Computed values

rhombohedral CdMn<sub>3</sub>Se<sub>2</sub>Te<sub>2</sub> in R3m was studied in MACE-MPA-0 (machine-learned potential) (remark: not the ground state), where its volume equals 30.5 Å³/atom.